Relaxed structures from a DFT study of the aqueous cleavage of the Si-O bond of Si(OH)3-OB(OH)3⁻ (a cluster model of borosilicate glass) by HF2⁻ with NH4⁺; 3 further explicit waters, its parts already together

They can include metastable forms and fragments. Learned potentials proposed many of the starting structures.

The reactants' complex (1 B, 2 F, 17 H, 1 N, 10 O and 1 Si atoms, charge -1, singlet), relaxed in B3LYP-D4 in a continuum of water:
32
pbc="F F F"
O 2.514 -0.308 -0.792
B 1.07 -0.457 -0.946
O 0.703 -1.762 -0.155
O 0.603 -0.654 -2.307
O 0.384 0.681 -0.407
Si 0.101 1.559 0.916
O -0.294 0.591 2.199
O 1.406 2.416 1.395
O -1.118 2.599 0.6
F -3.162 1.318 -0.213
F -1.653 -2.395 -0.041
N -2.259 -0.535 -1.908
O 1.383 -1.554 2.405
O -2.647 -0.552 1.606
O 3.551 2.092 -0.21
H 3.013 -1 -1.248
H 1.042 -1.749 0.788
H 0.96 -1.459 -2.708
H -1.177 0.133 2.091
H 2.212 2.379 0.817
H -1.959 2.16 0.259
H -0.31 -2.025 -0.117
H -2.888 -0.72 -2.693
H -2.609 0.28 -1.335
H -2.199 -1.365 -1.274
H -1.294 -0.375 -2.252
H 0.829 -0.739 2.494
H 2.294 -1.262 2.559
H -2.319 -1.294 1.038
H -2.947 0.135 0.958
H 3.238 1.201 -0.523
H 3.53 2.66 -0.995

The products' complex (1 B, 2 F, 17 H, 1 N, 10 O and 1 Si atoms, charge -1, singlet), relaxed in B3LYP-D4 in a continuum of water:
32
pbc="F F F"
O 1.604 -1.54 1.257
B 2.322 -0.628 0.324
O 2.178 0.7 0.962
O 3.711 -1.036 0.131
O 1.689 -0.584 -1.017
Si -1.333 0.501 2.032
O -2.727 0.851 1.296
O -0.151 1.555 1.678
O -0.862 -1.034 1.785
F -1.683 0.651 3.604
F -2.581 1.296 -1.175
N -1.043 -0.802 -1.75
O -2.121 -2.768 0.075
O -0.638 3.015 -0.72
O 1.482 1.934 -2.197
H 1.693 -2.46 0.971
H 2.567 1.387 0.402
H 4.152 -1.158 0.983
H -2.712 1.027 0.295
H 0.768 1.209 1.413
H 0.117 -1.241 1.585
H -1.036 -1.018 -2.751
H 2.09 -1.238 -1.608
H -1.623 0.064 -1.578
H -0.059 -0.671 -1.423
H -1.47 -1.592 -1.228
H -1.761 -2.183 0.783
H -3.084 -2.722 0.174
H -0.412 2.668 0.168
H -1.402 2.439 -0.983
H 1.589 1.042 -1.797
H 0.738 2.336 -1.692

An intermediate (1 B, 2 F, 17 H, 1 N, 10 O and 1 Si atoms, charge -1, singlet), relaxed in B3LYP-D4 in a continuum of water:
32
pbc="F F F"
O 2.372 1.268 -1.04
B 1.451 0.164 -0.966
O 1.91 -0.7 0.322
O 1.586 -0.744 -2.096
O 0.07 0.495 -0.786
Si -0.828 1.705 -0.132
O -1.536 1.494 1.397
O -1.222 3.077 -1.021
O 0.561 2.516 0.583
F -2.295 0.906 -0.815
F 0.138 -2.213 1.18
N -1.846 -1.861 -0.573
O -0.375 -0.414 3.073
O -0.338 -2.446 -2.915
O 1.938 1.002 2.38
H 2.009 1.985 -0.485
H 2.051 -0.091 1.105
H 2.51 -0.967 -2.274
H -2.434 1.136 1.336
H -2.03 2.969 -1.543
H 0.374 3.409 0.904
H 1.184 -1.36 0.633
H -2.683 -2.418 -0.381
H -1.126 -1.999 0.185
H -1.414 -2.159 -1.474
H -2.091 -0.856 -0.644
H -0.83 0.274 2.536
H -0.208 -1.14 2.421
H 0.03 -3.342 -2.903
H 0.409 -1.856 -2.63
H 1.46 1.655 1.806
H 1.204 0.513 2.819

An intermediate (1 B, 2 F, 17 H, 1 N, 10 O and 1 Si atoms, charge -1, singlet), relaxed in B3LYP-D4 in a continuum of water:
32
pbc="F F F"
O -0.509 2.546 0.604
B -0.622 1.39 -0.294
O 0.191 1.668 -1.504
O -2.014 1.045 -0.603
O -0.022 0.195 0.361
Si 1.001 -0.133 2.102
O -0.445 -0.414 2.848
O 1.751 -1.377 1.305
O 1.538 1.433 1.958
F 1.905 -0.394 3.496
F 0.31 -2.122 -0.818
N 1.012 -0.615 -2.876
O 2.857 1.705 -0.644
O -1.92 -3.06 0.188
O -2.798 -0.692 1.385
H -1.223 2.546 1.257
H -0.128 2.447 -1.982
H -2.505 1.794 -0.968
H -1.255 -0.449 2.287
H 1.338 -1.702 0.473
H 0.893 2.01 1.479
H 0.703 0.313 -2.495
H 0.524 -0.82 -3.753
H 0.775 -1.339 -2.143
H -0.079 -0.626 -0.181
H 2.022 -0.602 -3.049
H 2.661 1.591 0.306
H 1.957 1.736 -1.04
H -1.686 -3.725 0.852
H -1.054 -2.761 -0.197
H -2.551 -1.555 0.977
H -2.629 -0.034 0.669
